According to r²SCAN, the (001) surface of Rh5In4Al (P2/m) has a r²SCAN adsorption energy E_ads of molecularly adsorbed H2 of -0.33 eV.